Calculated properties

[r²SCAN] Ti2PtNiSi2 [#31], Pd atom occupying a Pt lattice site, 1 in 4: substitution energy = 0.68 eV